DFT results

According to GGA-PBE, the B20 nickel monosilicide (001) surface (space group P2_13) (film thickness 6.7 Å) (remark: doubtful: it includes the strain energy of another functional's geometry) has a surface energy of 0.8 J/m2.

According to LDA, Bi3 La1 (space group Pm-3m) has a volume of 29 Å³/atom.

At the r²SCAN level, the In1 N3 Sc1 Y1 (110) surface (space group I4mm) (film thickness 7.0 Å) shows an ionization potential of 3.8 eV.

At the PET-MAD-S 1.6 (machine-learned potential) level, W_{Mo}[0] in Mo1 Se1 Te3 W1 (space group P3m1) (24-atom simulation cell, with respect to the elemental phases) (remark: doubtful: it includes the strain energy of another functional's geometry) shows a formation energy of 0.7 eV.